Computed values

AlN, Be_{Al}-Mg_{Al} associate, charge -1, spin 1/2, about Cs symmetry, nucleus: Al with 4 N at 1.87 to 1.92 Å, 2.79 Å from the atom with the most spin | r2SCAN on HSE06 geometries | ∫(ρ↑ − ρ↓) dV over the atom's Voronoi cell -0.005 electrons
4H-SiC (P63mc), P on Si's site next to Sc on Si's site, 4H polytype, charge +1, spin 1/2, on the quasi-cubic site of Si and the quasi-cubic site of Si, about C1 symmetry, nucleus: Sc with 5 C at 2.09 to 2.93 Å, part of the defect, 2.15 Å from the atom with the most spin | DD-PBE0 on HSE06 geometries (remark: not checked against measurements) | ⁴⁵Sc quadrupolar coupling constant CQ -11.2 MHz
an extra Rh atom in amorphous CaMgSi2O6, mean over cells' lowest sites | r2SCAN+rVV10 on r2SCAN geometries (remark: not checked against measurements; a learned potential made the glass) | (3+/2+) level relative to the valence band maximum 1.28 eV | (2+/+) level relative to the valence band maximum 1.97 eV | (+/0) level relative to the valence band maximum 2.65 eV | acceptor ionization energy (0/-) 2.91 eV
3R-MoS₂, Cᵢ center, with the pure elements as reservoirs | HSE06 (remark: a lower state may be missing; not checked against measurements) | preferred defect charge q with the electron chemical potential at mid-gap -1 e | E_f(q = -1, EF = E_VBM) 4.66 eV | E_f(q = -2, EF = E_VBM) 5.68 eV
hydroxylated w-ZnO(0001) with a bridging OH coverage of 5.6 nm⁻², surface Zn atom (bonded to 3 O, and to Cl of the adsorbate; 1.4 Å below the adsorbate-free surface's top heavy atom; one of 2 alike) beside reacted HCl (split into Cl (on Zn) and H (on O)), coverage 0.92 per nm² | HSE06 ΔSCF on r2SCAN+rVV10 geometries (remark: its lab check passed, but had no case like this; the slab has an unscreened polarization field; the slab's own field lowers the top's lines by roughly 0.2 eV against the substrate's; its calibration, in a metal, may not carry over; other products may be lower) | Zn 2p3/2 binding energy (referenced to the vacuum level of the adsorbate-free surface, calibrated to one measured line) 1024.64 eV
gas-phase ligand exchange Al(CH3CH(CH3)O)(CH3)2 + SiCl(CH3)3 → Al(CH3)2Cl + Si(CH3)3(OCH(CH3)2) | ωB97X-D3(BJ) | ΔSr(T = 298 K, P = 1 bar) -7.3 J/(mol K) | ΔZPVE from reactants to products 0.3 kJ mol⁻¹
monoclinic ZrO₂, La_{Zr}-Va_{O} associate, charge +1, on the O site with 3 Zr at 2.05 to 2.16 Å | r2SCAN | Bader atomic charge at a single O site (distance to defect centre: 3.1 Å) -1.39 e | Bader atomic charge at a single Zr site (distance to defect centre: 3.1 Å) 2.61 e | Bader atomic charge at a single O site (distance to defect centre: 3.2 Å) -1.35 e | O Bader charge averaged over 2 atoms located 3.3 Å from the center of the defect -1.35 e | Bader atomic charge at a single O site (distance to defect centre: 4.0 Å) -1.36 e | Bader atomic charge at a single Zr site (distance to defect centre: 4.0 Å) 2.66 e
bare Cu(110) surface, ordered monolayer of the carboxylic acid C7H6O2 (R-COOH → RCOO* + ½ H2, R = phenyl), 4.46 molecules per nm², 2 per cell | optB88-vdW on rev-vdW-DF2 geometries (remark: this kind of calculation missed its lab check; such changes were mostly too negative; noisy by about 0.05 eV; a thicker slab binds a little more weakly) | ΔWF upon coating -0.50 eV
bare (010)-oriented β-Ga₂O₃ surface, surface Ga atom (bonded to 3 O, and to C of the adsorbate; 0.1 Å above the adsorbate-free surface's top heavy atom; one of 2 alike) beside reacted AlMe3 (split into C2H6Al (on Ga and O) and CH3 (on Ga)), coverage 0.73 per nm² | HSE06 ΔSCF on r2SCAN+rVV10 geometries (remark: its lab check passed, but had no case like this; the surface is metastable, as it has a lower form; other products may be lower) | Ga 2p3/2 binding energy shift relative to the substrate peak -0.31 eV
amorphous InGaZnO_x (In/Ga/Zn molar ratio 1/3/2), hydroxyl's O at interstitial H (charge +1) | LAK with a full core hole on r2SCAN geometries (remark: such values missed their lab check; a learned potential made the glass; some sites include a lasting rearrangement of the glass) | O K-edge absorption onset averaged over the 3 sites bonded to 1 Ga and 2 Zn (0.25 Mb threshold, 1 eV broadening, calibrated to the measured ZnO peak) 534.12 eV | O K-edge absorption onset averaged over the 6 sites bonded to 1 In and 1 Ga (0.25 Mb threshold, 1 eV broadening, calibrated to the measured ZnO peak) 533.54 eV | ⟨E_onset⟩ of the O K edge (mean of 4 sites coordinated to 1 In + 1 Ga + 1 Zn, σ_abs = 0.25 Mb, broadening 1 eV, aligned to exp. ZnO peak) 533.62 eV | O K-edge absorption onset averaged over the 3 sites bonded to 1 In and 1 Zn (0.25 Mb threshold, 1 eV broadening, calibrated to the measured ZnO peak) 533.56 eV | O K-edge absorption onset averaged over the 5 sites bonded to 1 In and 2 Zn (0.25 Mb threshold, 1 eV broadening, calibrated to the measured ZnO peak) 533.40 eV | centroid of the O K-edge X-ray absorption spectrum between 528 and 548 eV, broadened by 1 eV, aligned to the experimental peak of ZnO and averaged over 35 sites 539.41 eV
gaseous Ni(CO)3(py), name: tricarbonyl(pyridine)nickel | G0W0@ωB97X-D3(BJ)//ωB97X-D3(BJ) (remark: not checked against measurements) | binding energy of occupied level 1, counted from the highest, with levels of like energy grouped 7.3 eV | binding energy of occupied level 2, counted from the highest, with levels of like energy grouped 8.2 eV | binding energy of occupied level 3, counted from the highest, with levels of like energy grouped 10.3 eV | binding energy of occupied level 4, counted from the highest, with levels of like energy grouped 11.2 eV | binding energy of occupied level 5, counted from the highest, with levels of like energy grouped 11.6 eV | binding energy of occupied level 6, counted from the highest, with levels of like energy grouped 13.7 eV
melt-quenched amorphous InGaZnO₄ (quench rate 270 K/ps), O atom (neighbours Zn at 2.09 Å (which has 4 O), In at 2.11 Å (5 O), In at 2.19 Å (6 O), In at 2.22 Å (5 O); 2.65 Å from the defect) at an O vacancy (charge 0; the missing O was bonded to 2 In and 1 Ga; nearest metals Ga at 1.7 Å, In at 2.0 Å, In at 2.5 Å, Zn at 2.9 Å and In at 3.0 Å), 1 eV broadening, energy scale calibrated to ZnO's measured peak | r2SCAN with half a core hole (remark: not checked against measurements; a learned potential made the glass) | σ_peak (O K-edge absorption, 1st of 3 peaks) 0.93 Mb | O K-edge XANES peak height (absolute cross section, 2nd of 3 peaks) 0.92 Mb | O K-edge XAS peak height (absolute cross section, 3rd of 3 peaks) 1.03 Mb
pristine α-Al₂O₃(0001), recoil ejection of Al from the surface, kick along the outward normal to the Al atom, which has 3 Al-O bonds to the surface and is outermost, 1.37 nm² cell at 0 K | r2SCAN molecular dynamics (remark: not checked against measurements; it probably comes clear as an ion, and the cost of making it neutral is counted) | estimated outward kinetic energy Ek retained by the aluminum atom after ejection by a recoil of 16.96 eV 0.05 eV
α-SnO, F_{O}-Hᵢ associate, charge +2, C1 symmetry, local vibrational mode: the highest of 3, mainly a stretch of O-H | r2SCAN | harmonic vibrational frequency 3343 cm^-1 | ω_harm (72-site cell, 1 k-point) 3319 cm^-1 | harmonic frequency with the defect's H replaced by D 2435 cm^-1 | harmonic LVM frequency with one ¹⁶O located 0.98 Å from the defect H replaced by ¹⁸O 3332 cm^-1
stepped W(110) surface with a single Cr adatom at a close-packed step | transition-state theory on RPBE with r2SCAN+rVV10's prefactor (remark: the same calculation in r2SCAN+rVV10 missed its lab check on barriers; functionals disagree on its spin) | single-path rate of terrace migration by hopping at 25 °C 71000 s⁻¹ | single-path rate of terrace migration by hopping at 100 °C 2.4e+06 s⁻¹ | single-path rate of terrace migration by hopping at 250 °C 1.3e+08 s⁻¹ | single-path rate of terrace migration by hopping at 400 °C 1.2e+09 s⁻¹
an As vacancy with added H near the interface of Al2O3 on Ga-terminated GaAs(001), 1.7 Å into the GaAs from interface 1, the upper cation-terminated (001) face of GaAs against Al2O3 | HSE06 (remark: one site in one model; one charge is only metastable; the glass itself may hold the carrier; the passivant doesn't stay bonded at the defect; includes a wider rearrangement of the stack; its depth differs with its charge; this method missed its lab check) | 0/-1 trap level above the GaAs valence band edge 2.17 eV
amorphous Si₃N₄ with 4.3 NH₂/nm² and 4.3 NH/nm², band of the rock of NH2 bonded to Si (mixed with the motion of the slab's own bonds; Si-N stretch of NH2 bonded to Si; the lower in wavenumber of 2 such; 4 modes per cell) at the reacting site before the step N-H* + HfCl4 → N-HfCl3* + HCl, 1.2 nm² cell | rev-vdW-DF2 (remark: such values missed their lab check in r2SCAN+rVV10; one small patch, and a learned potential made the glass) | intensity-weighted band center in the harmonic approximation 848 cm^-1
In₂O₃(111) (bixbyite, hydroxylated, bridging OH: 3.4 nm⁻²), surface In atom (bonded to 5 O; 1.3 Å below the adsorbate-free surface's top heavy atom) beside reacted SiMe3Cl (split into C3H9Si (on O) and Cl (on In)), coverage 0.56 per nm² | r2SCAN+rVV10 (remark: other products may be lower) | shortest In–O bond length 2.07 Å | largest bond length d(In–O) 2.22 Å
Ru(0001) clean surface, reaction TiCl3* → TiCl2* + Cl* (further dissociation; following TiCl4 → TiCl3* + Cl*; the grafted Ti is bonded to three Ru of the surface), 1.01 nm² cell | rev-vdW-DF2//r2SCAN+rVV10 (remark: not checked against measurements; a higher saddle may lie on the way; the forward barrier counts from a state in which a bond has already changed; the saddle covers only a later part of the step; the starting surface has a lower form) | ΔE‡ (from the start of the path) 0.12 eV
MgO, vanadium atom occupying a Mg lattice site, charge +2, spin 1/2, about D4h symmetry, nucleus: Mg with 6 O at 2.06 to 2.13 Å, 3.01 Å from the atom with the most spin, mean of 4 alike | r2SCAN on HSE06 geometries | ²⁵Mg quadrupolar coupling constant CQ -1.53 MHz | ∫(ρ↑ − ρ↓) dV over the atom's Voronoi cell 0.002 electrons
free-standing 2H-MoTe₂ monolayer containing Y_Mo beside V_Te | rev-vdW-DF2 (remark: its spin or shape changed in this method; not checked against measurements) | formation energy when neutral (from hcp Y, bcc Mo and solid Te) 1.24 eV
amorphous InGaZnO_x (In/Ga/Zn molar ratio 2/3/1), O atom (bonded to 1 Ga and 2 Zn; 2.44 Å from the defect) at interstitial H (charge -1; as a hydroxyl; nearest metals Zn at 2.4 Å, Zn at 2.5 Å, In at 2.6 Å, Ga at 2.9 Å and Ga at 3.3 Å) | LAK on r2SCAN geometries (remark: such values missed their lab check; a learned potential made the glass; metals trap two of the electrons, and in HSE06 such forms are almost never as stable as charge +1; includes a lasting rearrangement of the glass) | nuclear quadrupole coupling constant C_Q of ¹⁷O 3.85 MHz
P at the coincidence interface of Ru(0001) with N-terminated wurtzite AlN(000-1), one solute atom per 0.76 nm², matched at 4:3 surface cells, rotated by 30°, AlN strained by 0.5% and 0.5% | RPBE (remark: not checked against measurements; an idealized interface, with no sites tried inside the AlN) | E_seg at the most favorable segregation site, relative to a substitutional site in bulk Ru (negative if bound) -1.70 eV
GaP (F-43m), Si on Ga's site at the perfect screw dislocation, Burgers vector 1/2⟨110⟩, line along ⟨110⟩, core structure: glide set, reconstructed with a double period, one defect per 15.4 Å of line | HSE06 on r2SCAN geometries (remark: the same calculation in r2SCAN missed its lab check in Si) | defect–dislocation interaction energy, attraction counted as positive, Fermi energy 0.4 eV above the valence band edge 0.20 eV | defect–dislocation interaction energy, attraction counted as positive, Fermi energy 1.74 eV above the valence band edge 1.20 eV
tetragonal TiSrO₃ (I4/mcm, tetragonal), Co_{Ti} center, charge -1, spin 2, about C1 symmetry, nucleus: Ti with 6 O at 1.84 to 2.04 Å, 3.87 Å from the atom with the most spin, mean of 3 alike | PBEsol on HSE06 geometries (remark: hardly checked against measurements for such a metal; the ground state is unsure; some of the distortion may be the host's own) | isotropic hyperfine parameter a for ⁴⁷Ti -1.87 MHz | axial component of the ⁴⁷Ti hyperfine tensor, (A∥ − a_iso)/2 -0.33 MHz
amorphous In-Ga-Zn oxide (In:Ga:Zn = 1:1:2), In atom (neighbours O at 2.09, 2.11, 2.16, 2.20 and 2.21 Å; nearest metal In at 3.03 Å; 6.34 Å from the defect) at an O vacancy with one H 3.1 Å away (charge 0; as H on metal; the missing O was bonded to 2 Ga and 1 Zn; the metals nearest to the vacant site are In at 1.9 Å, Zn at 2.2 Å, Ga at 2.7 Å, In at 3.0 Å and Ga at 3.1 Å) | r2SCAN (remark: a learned potential made the glass; it may ionize in a larger cell; this form is never the stable one in HSE06) | s-projected atomic spin population (PAW sphere) 0.002 electrons | spin-up minus spin-down p occupancy of the atom's PAW sphere 0.000 electrons | d-projected spin population within the atomic PAW sphere 0.000 electrons
cubic TaC (Fm-3m, cubic), free-standing [100] NW (diameter 0.76 nm), 18 atoms per repeat, as Ta9C9 | PBEsol on rescaled r2SCAN geometries (remark: not checked against measurements) | energy per atom relative to the bulk crystal at 0 K 0.876 eV/atom | excess energy per unit nominal surface area at 0 K 2.41 J/m2
borophosphosilicate glass with three B and two P to 14 Si (modelled as Si28B6P4O75), reaction P-O + HCl → P-Cl + H-O of one molecule with one P-O bond, at one 1.58 Å bond picked for a low product, with the attacked P bonded to 4 O, and the leaving O to 1 P and 1 Si at an angle of 122° to the bond, in the product | r2SCAN+rVV10 (remark: the glass is a bond-switching model; other bonds change too; the molecule splits at another bond first) | net Bader charge of the phosphorus atom under attack 3.62 e | Bader charge of the leaving oxygen -1.45 e | Bader charge of the chlorine from the molecule -0.59 e | net Bader charge on the transferring H 0.64 e
amorphous Ga-Zn oxide (Ga:Zn = 2:1), O atom (bonded to 2 Ga and 1 Zn at 1.85 to 2.02 Å), defect-free, quenched sample 6 | HSE06 on r2SCAN geometries (remark: such values missed their lab check; a learned potential made the glass) | nuclear quadrupole coupling constant C_Q of ¹⁷O 5.50 MHz
rutile SnO₂, Hg_{Sn} center, charge -1, spin 1/2, about C2h symmetry, nucleus: Sn with 6 O at 2.05 to 2.07 Å, 6.73 Å from the atom with the most spin, mean of 2 alike | HSE06 | ∫(ρ↑ − ρ↓) dV over the atom's Voronoi cell 0.001 electrons | site-projected net spin of p character (PAW sphere) 0.001 electrons | d-orbital spin population in the atom's PAW sphere 0.001 electrons
vapor-phase ligand metathesis of ReF₆ with SiH₂Cl₂ giving ReClF₅ and SiH₂ClF | PBE0-D3(BJ)//ωB97X-D3(BJ) (remark: not checked against measurements; strong spin-orbit coupling is left out) | ΔH of reaction at 298 K -35.1 kJ mol⁻¹
ZrHfO₄ (Pc, monoclinic), Ga_{Hf}-W_{Hf} associate, polar orthorhombic phase, Hf and Zr in alternate (001) planes, charge 0, spin 1/2, about C1 symmetry, nucleus: O with 1 W at 2.04 Å, 2 Zr at 2.15 to 2.33 Å and 1 Hf at 2.31 Å, 2.04 Å from the atom with the most spin | HSE06 | ¹⁷O HFC principal value Aii (lowest in magnitude) 4.85 MHz | ¹⁷O HFC principal value Aii (second largest in magnitude) 6.13 MHz | oxygen-17 hyperfine interaction tensor eigenvalue farthest from zero -9.83 MHz | core correction A1c to the ¹⁷O Fermi-contact hyperfine coupling 2.28 MHz